[r2SCAN on r2SCAN+rVV10 geometries] hydroxylated m-ZrO2(-111) at a bridging OH coverage of 4.5 nm⁻², O atom (bonded to P, and to Zr of the surface) of intact adsorbed BuPO3H2, surface concentration Γ = 0.75 nm⁻² (remark: at best metastable, as a reacted form is lower): Bader charge of O (ground state) = -1.50 e, Bader charge of O (with the core hole, counting its charge) = -0.86 e, adsorbate's gain of Bader electrons with the core hole (which overstates the charge transfer) = 0.16
[DFT (r2SCAN)] hexagonal La2O3 in P-3m1, Si on La's site next to a vacancy of O, charge +3, on the O site with 6 La at 2.73 Å and the O site with 4 La at 2.37 to 2.45 Å: Bader charge of O (one atom 1.5 Å from the defect's centre) = -1.39 e, Bader charge of La (one atom 2.0 Å from the defect's centre) = 2.11 e, Bader charge of La (one atom 2.3 Å from the defect's centre) = 2.11 e, Bader charge of O (one atom 2.4 Å from the defect's centre) = -1.56 e, Bader charge of La (one atom 2.9 Å from the defect's centre) = 2.07 e, Bader charge of O (one atom 3.2 Å from the defect's centre) = -1.57 e
[r2SCAN on r2SCAN+rVV10 geometries] α-cristobalite SiO2(101) with 4.9 Cl per nm², O atom (in O3; bonded to 2 O) of reacted O3 (turned into ClO3 (with Cl from the slab, on Si)), coverage 0.61 per nm² (remark: other products may be lower; less sure, as electrons probably drifted into a level that the hole pulls down): Bader charge of O (with the core hole, counting its charge) = 0.05 e, adsorbate's gain of Bader electrons with the core hole (which overstates the charge transfer) = 0.54
[r2SCAN on r2SCAN+rVV10 geometries] fluorinated m-HfO2(001) with 7.6 bridging F/nm², surface O atom (bonded to 2 Hf, and to B of the adsorbate; 0.1 Å below the adsorbate-free surface's top heavy atom) beside intact adsorbed BCl3, surface concentration Γ = 0.95 nm⁻² (remark: one of several forms of this termination; the surface is metastable, as it has a lower form; partly dissociated, with a bond stretched by over 18%): Bader charge of O (ground state) = -1.44 e, Bader charge of O (with the core hole, counting its charge) = -0.87 e
[r2SCAN on r2SCAN+rVV10 geometries] hydroxylated α-Al2O3(0001), with 15.3 bridging OH per nm², O atom (in C4H10AlO4; bonded to H and O; accepting an H bond from O, donating an H bond to O) of the adsorbed product of the step O-AlMe(OiPr)* + O3 → O-AlMe(OCMe2-OOOH)* (earlier: AlMe2(OiPr) monomer binds at O-H and loses Me as CH4), coverage 0.73 per nm² (remark: the product may have lower forms): Bader charge of O (ground state) = -0.64 e
[DFT (r2SCAN)] TiN(111)/orthorhombic Hf0.5Zr0.5O2/TiN(111) stack with 5.6 additional O atoms per nm², O atom (bonded to 1 Hf at 2.10 Å, 2 Zr at 2.10 to 2.19 Å and 1 Mg at 2.11 Å; bonded to the added Mg; 3.8 Å into the orthorhombic Hf0.5Zr0.5O2 from the electrode's outer plane that the polarization points towards) at Mg on Hf's site (3.0 Å into the orthorhombic Hf0.5Zr0.5O2 from the electrode's outer plane that the polarization points towards) in a stack (remark: one small model of the interface; the oxide has a head-to-head domain wall): Bader charge of O (ground state) = -1.39 e, gain of electrons on the atom with a core hole (in the bands within about 1 eV of the Fermi level) = 0.01
[r2SCAN on r2SCAN+rVV10 geometries] hydroxylated wurtzite ZnO(0001) surface with 5.6 OH per nm² in bridge sites, surface O atom (bonded to H and Zn; accepting 2 H bonds from O; 0.6 Å above the adsorbate-free surface's top heavy atom) beside intact adsorbed HCOOH, surface concentration Γ = 0.92 nm⁻² (remark: the slab has an unscreened polarization field; at best metastable, as a reacted form is lower; a bond of the surface opens): Bader charge of O (ground state) = -1.29 e, Bader charge of O (with the core hole, counting its charge) = -0.78 e
[r2SCAN on r2SCAN+rVV10 geometries] 2×1-reconstructed Ge(100) slab with both atoms of every dimer singly H-terminated, O atom (in HO3; bonded to 2 O) of reacted O3 (turned into HO3 (with H from the slab, on Ge)), surface concentration Γ = 0.78 nm⁻² (remark: other products may be lower): Bader charge of O (ground state) = -0.06 e